At the SCAN level, Cd3AlGaSnO8 (Cm) (biaxially strained by -1% in the (010) plane) shows a mean electron effective mass of 0.21 electron masses.
According to LDA, ordered In0.5Ga0.5AlO3 (Cm) (biaxially strained by -3% in the (010) plane) has a mean electron effective mass of 0.31 electron masses.
According to GGA-PBEsol, GeSiO4 (F-43m) has a mean electron effective mass of 0.49 electron masses.
At the GGA-PBEsol level, KSr2AsCl2 (P-6m2) shows a mean electron effective mass of 0.25 electron masses.